With LDA, we obtain for zinc blende SiGe (remark: doubtful: it includes the strain energy of another functional's geometry) a total-energy difference E − E_P3m1 of -10.35 meV/atom.
Calculations on Mg$_{3}$ZnO$_{4}$ [P4/mmm, no. 123] with PET-MAD-S 1.6 (machine-learned potential) yield a total-energy difference E − E_P3m1 of -77.57 meV/atom.
With GGA-PBEsol, we obtain for cubic perovskite LaScO3 [Pm-3m] (remark: doubtful) a total-energy difference E − E_P3m1 of 0.05 meV/atom.
With LDA, we obtain for 3C-SiC [F-43m] a total-energy difference E − E_P3m1 of -806.9 meV/atom.
With GFN1-xTB (tight binding), we obtain for 6H-GeC (starting from the P63mc structure) a total-energy difference E − E_P3m1 of -0.72 meV/atom.
Calculations on 2H-CuAlO$_{2}$ with PBE+D3 (remark: doubtful: it includes the strain energy of another functional's geometry) yield a total-energy difference E − E_P3m1 of -498.2 meV/atom.
With r²SCAN+D3(BJ), we obtain for CdZnSe$_{2}$ [P-4m2, no. 115] a total-energy difference E − E_P3m1 of -15.78 meV/atom.
Calculations on SnGe [P63/mmc] with r²SCAN+D3(BJ) (remark: doubtful: it includes the strain energy of another functional's geometry) yield a total-energy difference E − E_P3m1 of 176.8 meV/atom.
Calculations on CuIn [Pm-3m, no. 221] with PET-MAD-S 1.6 (machine-learned potential) yield a total-energy difference E − E_P3m1 of -72.77 meV/atom.